{"formula": "c-Ge (Fd-3m) containing 1.4×10²¹ Zn atoms per cm³ on lattice sites (3.12 at.%)", "case": "periodic dopants in the neutral charge state, undoped r2SCAN lattice vectors, spin-orbit effects omitted, bottom of the conduction band taken at L", "xc": "r2SCAN", "remark": "the same calculation in HSE06 missed its lab check; the mass is rough, as the band is strongly mixed", "optical effective mass of holes m*_opt [mₑ]": 0.364, "unscreened Drude plasma energy [eV]": 3.22}
{"formula": "reaction Al(CH2CHCH2)(N(CH3)2)* → Al(N(CH3)2)* + CH2CHCH2* on Al-terminated NiAl(100)", "xc": "harmonic transition-state theory on optB88-vdW//rev-vdW-DF2", "remark": "the same calculation in rev-vdW-DF2 missed its lab check on barriers", "log10(k_1/s⁻¹), forward step, T = 200 °C": 4.8, "log10(k_1/s⁻¹), forward step, T = 300 °C": 6.3, "log10(k_1/s⁻¹), forward step, T = 400 °C": 7.3, "log10 of the site-normalized backward rate constant in s⁻¹ at unit coverages, 300 °C": 2.5}
{"formula": "scission of surface-bound CHCCCHCO into surface-bound CHCCCH and CO on Rh(100)", "xc": "harmonic transition-state theory on rev-vdW-DF2", "remark": "this method missed its lab check on barriers", "log10(k_1/s⁻¹), forward step, T = 200 °C": 7.9, "log10(k_1/s⁻¹), forward step, T = 300 °C": 9.0, "log10(k_1/s⁻¹), forward step, T = 400 °C": 9.7, "log10 of the site-normalized backward rate constant in s⁻¹ at unit coverages, 300 °C": 0.2}
{"formula": "a bilayer of GaSe-type Ga2SSe (S-Ga-Ga-Se from the bottom) on ZrS2 in AbC BccB stacking", "case": "sites lettered from the bottom, anions in capitals, strained to a common lattice", "xc": "optB86b-vdW", "remark": "not checked against measurements; sensitive to the choice of valence shells", "energy relative to AbC AbbA stacking [meV per unit cell]": 17.83, "perpendicular distance between facing atomic planes of neighbouring layers [Å]": 3.104}
{"formula": "Si2N2O", "sg": "Cmc21", "case": "Al on Si's site next to a vacancy of N, in its lowest form at each charge", "xc": "r2SCAN", "remark": "not checked against measurements", "P_min (q = 0), lowest principal value of the elastic dipole tensor P_ij (P > 0 for expansion) [eV]": -6.1, "intermediate eigenvalue of the elastic dipole tensor in charge state 0 (positive for lattice expansion) [eV]": -0.1, "largest eigenvalue of the defect force-dipole tensor at charge 0 (positive when the defect expands the lattice) [eV]": 5.4}
{"formula": "oxidation in aqueous solution of the Si-Si bond in SiHF-Si on an edge of a ten-silicon-atom cage capped with H, mimicking a (100) face, by H2O2 together with HF", "case": "nonconcerted oxidation, 3 additional explicit H₂O, 1 M preformed etchant complex", "xc": "ωB97M-V/C-PCM//B3LYP-D4", "remark": "this method missed its lab check", "Gibbs energy change ΔG for forming the prereaction complex from the separated reactants at 25 °C [kJ/mol]": 26.5, "ΔG‡(TS1) vs. separated reactants (Si–O formation + H transfer, 25 °C) [kJ/mol]": 53.3, "Gibbs free energy of the intermediate (adduct) relative to the separated reactants at 25 °C [kJ/mol]": 57.3, "G_rel of TS2 (Si–O formation + Si–Si scission + O–O scission + H transfer, 25 °C, zero at isolated reactants) [kJ/mol]": 82.7, "Gibbs free energy of the product complex relative to the separated reactants at 25 °C [kJ/mol]": -474.1}
{"formula": "the reaction Ti(CH3CH(CH3)O)3(CH3C(CH3)O)* → Ti(CH3CH(CH3)O)3* + CH3C(CH3)O* on Si/Ti-terminated Ti5Si3(0001)", "xc": "harmonic transition-state theory on optB88-vdW//rev-vdW-DF2", "remark": "the same calculation in rev-vdW-DF2 missed its lab check on barriers; the program warned about an electronic state", "log10(k_1/s⁻¹), forward step, T = 200 °C": 10.9, "log10(k_1/s⁻¹), forward step, T = 300 °C": 11.4, "log10(k_1/s⁻¹), forward step, T = 400 °C": 11.8, "log10 of the site-normalized backward rate constant in s⁻¹ at unit coverages, 300 °C": -3.9}
{"formula": "substitutionally Sb-doped MgZnO2 (Pmc21, 6.25% of Mg sites, 1.3×10²¹ cm⁻³)", "case": "ordered alloy, periodic neutral dopants, undoped r2SCAN lattice, site symmetry m, no SOC", "xc": "HSE06 on r2SCAN geometries", "remark": "this method missed its lab check; another form is close in energy, and other methods may prefer it; the mass is rough, as the band is strongly mixed", "optical (conductivity) effective mass of electrons [mₑ]": 0.653, "unscreened Drude plasma energy [eV]": 1.67}
{"formula": "monoclinic Ga2O3", "case": "vacancy–C complex (V_O–C_O), 3-fold Ga-coordinated O site (mean distance 1.91 Å) and 4-fold Ga-coordinated O site (mean distance 2.01 Å), total magnetic moment 1 μB for q = +1 and 0 μB for q = 0, metastable configuration for q = +1", "xc": "DD-r2SCAN", "remark": "one charge is never the lowest (negative U); such values missed their lab check", "emission FWHM at 0 K for electron capture in charge state +1 [eV]": 0.57}
{"formula": "α-cristobalite SiO2(101) with 4.9 NH2 per nm²", "case": "etch step (*O)3Si(NH2) + HF(g) → (*O)2SiF(NH2) + *OH (HF breaking the Si-O back bond, with a neighbouring group of the surface as the proton's relay), 1.63 nm² cell", "xc": "HSE06-D3(BJ)//r2SCAN+rVV10", "remark": "the surface is metastable, as it has a lower form", "calculated electronic band gap of the thin slab prior to the step, with surface states included [eV]": 6.05, "E_HOMO (slab, before reaction, vs. vacuum) [eV]": -6.70, "lowest unoccupied orbital energy of the initial slab on the absolute vacuum scale [eV]": -0.64, "calculated thin-slab band gap including surface states with the products adsorbed [eV]": 5.80}
{"formula": "Sb2Te3", "case": "primary knock-on tellurium atom, tetradymite, 6 × Sb coordination, 140-atom box at 0 K, r2SCAN+rVV10 equilibrium lattice, recoil about 3° off [0001] and 48° off a bond, impact parameter 2.4 Å to the Sb atom 2.1 Å downstream, one 10.9 eV trajectory", "xc": "r2SCAN molecular dynamics", "PE at 7.97 fs, referenced to the perfect lattice [eV]": 0.22, "PE at 10.77 fs, referenced to the perfect lattice [eV]": 0.41, "PE at 16.46 fs, referenced to the perfect lattice [eV]": 0.96, "PE at 25.35 fs, referenced to the perfect lattice [eV]": 2.24, "PE at 35.04 fs, referenced to the perfect lattice [eV]": 3.80, "PE at 54.29 fs, referenced to the perfect lattice [eV]": 5.41}
{"formula": "amorphous ternary oxide containing indium and zinc in a mole ratio of 5 to 1", "case": "O atom (neighbours Zn at 2.00 Å (which has 4 O), In at 2.03 Å (5 O), In at 2.23 Å (6 O), In at 2.39 Å (6 O); 2.11 Å from the defect) at an O vacancy (charge +2; the missing O was bonded to 4 In; nearest metals In at 1.8 Å, In at 2.4 Å, In at 2.9 Å, In at 3.0 Å and Zn at 3.2 Å), 1 eV broadening, energies calibrated against the measured ZnO peak", "xc": "r2SCAN with a full core hole", "remark": "such values missed their lab check; a learned potential made the glass", "leading-edge position of the O K-edge XAS at σ_abs = 0.25 Mb [eV]": 531.46, "O K-edge XAS centroid (528–548 eV) [eV]": 538.19, "1st peak energy in O K-XANES (of 2 peaks) [eV]": 533.4, "O K-edge XAS peak position (peak 2 of 2) [eV]": 537.4}
{"formula": "zinc blende GaAs", "case": "interstitial Cl, N_defect = 1e20 cm^-3, charge state +1, free-carrier scattering omitted", "xc": "PBEsol (partly with r2SCAN force constants) + T-matrix and Boltzmann transport", "remark": "the same calculation in r2SCAN missed its lab check on dopants that give free carriers; the defect's scattering is probably a little low; from a small supercell, whose images affect the defect strongly; rough, as an atom is too loosely held to be harmonic", "mean defect-induced phonon scattering rate at 0.5 THz [ns⁻¹]": 0.044, "mean defect-induced phonon scattering rate at 1 THz [ns⁻¹]": 7.2, "mean defect-induced phonon scattering rate at 1.5 THz [ns⁻¹]": 28, "mean defect-induced phonon scattering rate at 2 THz [ns⁻¹]": 66, "mean defect-induced phonon scattering rate at 3 THz [ns⁻¹]": 59, "mean defect-induced phonon scattering rate at 4 THz [ns⁻¹]": 22}
{"formula": "a-In–Ga–Zn–O with cation ratio In:Ga:Zn = 3:1:1", "case": "O atom (bonded to 1 In, 1 Ga and 1 Zn; 2.81 Å from the defect) at an O vacancy (charge 0; the missing O was bonded to 2 In and 2 Zn; nearest metals Zn at 1.5 Å, In at 1.9 Å, In at 2.3 Å, Zn at 2.3 Å and Zn at 3.5 Å)", "xc": "LAK on r2SCAN geometries", "remark": "such values missed their lab check; a learned potential made the glass; it may ionize in a larger cell; the sign means little, as η is near 1", "¹⁷O quadrupole coupling C_Q (eQV_zz/h) [MHz]": -2.68}
{"formula": "HfZrO4", "sg": "No. 7", "case": "N–La complex (N_O–La_Hf), polar orthorhombic phase, Hf and Zr in alternate (001) planes, charge +1, spin 1/2, on the O site with 2 Hf and 2 Zr at a mean 2.19 Å, about C1 symmetry, nucleus: Zr with 7 O at 2.00 to 2.38 Å and 1 N at 2.15 Å, 2.15 Å from the atom with the most spin", "xc": "DD-PBE0 on HSE06 geometries", "remark": "this charge is never the stable one", "C_Q(⁹¹Zr) [MHz]": 50.6, "net spin within the atom's Voronoi cell [electrons]": -0.005}
{"formula": "clean (10-10)-oriented AlN surface", "case": "reacted F2 (split into 2 × F (on Al)), coverage = 1.08/nm2", "xc": "r2SCAN on r2SCAN+rVV10 geometries", "remark": "other products may be lower", "change in the vacuum energy level from the adsorbate-free to the adsorbate-covered surface [eV]": 0.79}
{"formula": "amorphous In-Ga-Zn oxide (In:Ga:Zn = 1:3:6)", "case": "Zn atom (bonded to 4 O; 3.28 Å from the defect) at an O vacancy with one H 4.0 Å away (charge -1; as H on metal; the missing O was bonded to 2 Ga and 2 Zn; the metals nearest to the vacant site are Ga at 1.3 Å, Zn at 1.8 Å, Zn at 2.0 Å, Zn at 3.1 Å and Ga at 3.6 Å)", "xc": "r2SCAN", "remark": "such values missed their lab check; a learned potential made the glass; metals trap two of the electrons, and in HSE06 such forms are almost never as stable as charge +1; includes a lasting rearrangement of the glass", "⁶⁷Zn NQCC (C_Q) [MHz]": 10.3, "electric field gradient asymmetry parameter": 0.38}
{"formula": "gaseous B(CO)", "case": "name: carbonylboron", "xc": "binary-encounter-Bethe (BEB) theory on G0W0 levels//ωB97X-D3(BJ)", "remark": "not checked against measurements", "electron energy at the ionization cross section maximum [eV]": 80}
{"formula": "MoF5* → MoF4* + F* over Si-terminated Mo3Si(110) in the presence of 5.9 CH3 per nm²", "case": "A = 1.35 nm²", "xc": "RPBE//rev-vdW-DF2", "remark": "the layer rearranges into a higher form than its reference, and a lower one may exist; the surface itself rearranges; further bonds break past the saddle; the reactant is unbound in this method, so this means little", "transition-state energy relative to the adsorbed reactant [eV]": 0.42}
{"formula": "amorphous ternary oxide containing indium and zinc in a mole ratio of 1 to 5", "case": "Zn atom (bonded to 4 O; 2.50 Å from the defect) at interstitial H (charge -1; as a hydroxyl; nearest metals Zn at 2.5 Å, Zn at 2.6 Å, Zn at 2.6 Å, Zn at 2.7 Å and In at 2.7 Å)", "xc": "r2SCAN", "remark": "such values missed their lab check; a learned potential made the glass; it may ionize in a larger cell; metals trap two of the electrons, and in HSE06 such forms are almost never as stable as charge +1; includes a lasting rearrangement of the glass", "⁶⁷Zn NQCC (C_Q) [MHz]": -5.6, "electric field gradient asymmetry parameter": 0.53}
{"formula": "zinc blende GaP", "sg": "No. 216", "case": "Si–Mg complex (Si_Ga–Mg_Ga), lowest-energy configuration for each charge state", "xc": "r2SCAN", "remark": "not checked against measurements", "P_min (q = 0), lowest principal value of the elastic dipole tensor P_ij (P > 0 for expansion) [eV]": 1.4, "intermediate eigenvalue of the elastic dipole tensor in charge state 0 (positive for lattice expansion) [eV]": 1.8, "largest eigenvalue of the defect force-dipole tensor at charge 0 (positive when the defect expands the lattice) [eV]": 2.4}
{"formula": "gaseous Co(CO)2(NO)(SMe2)", "case": "name: dicarbonyl(dimethyl sulfide)(nitrosyl)cobalt", "xc": "G0W0@ωB97X-D3(BJ)//ωB97X-D3(BJ)", "remark": "not checked against measurements; spin-contaminated", "IE of occupied level 25, numbered from the top with degenerate levels merged [eV]": 15.9, "IE of occupied level 26, numbered from the top with degenerate levels merged [eV]": 15.9, "IE of occupied level 27, numbered from the top with degenerate levels merged [eV]": 16.0, "IE of occupied level 28, numbered from the top with degenerate levels merged [eV]": 16.3, "IE of occupied level 29, numbered from the top with degenerate levels merged [eV]": 16.7, "IE of occupied level 30, numbered from the top with degenerate levels merged [eV]": 18.8}
{"formula": "unfunctionalized ZrN(100)", "case": "ordered monolayer of the amine C8H19N (R-NH2 → RNH2*, R = octyl), coverage 3.82 molecules nm⁻², 2 per surface cell", "xc": "optB88-vdW on rev-vdW-DF2 geometries", "remark": "not checked against measurements", "per-molecule reaction energy ΔE_r (from the uncoated surface and gaseous reactant, ΔE_r < 0 favorable) [eV]": -1.88}
{"formula": "hexagonal GaN", "case": "vacancy–Be complex (V_Ga–Be_Ga), total magnetic moment 1 μB for q = +1 and 0 μB for q = 0, metastable configuration at q = 0", "xc": "r2SCAN + one-dimensional multiphonon theory with HSE06 coupling", "remark": "the same atoms are lower as another defect; a lower electronic state was found; from an extrapolated curve; such values missed their lab check badly, and real capture can be far faster", "σ_p (direct multiphonon, 300 K, q = 0) [cm²]": 9.7e-17}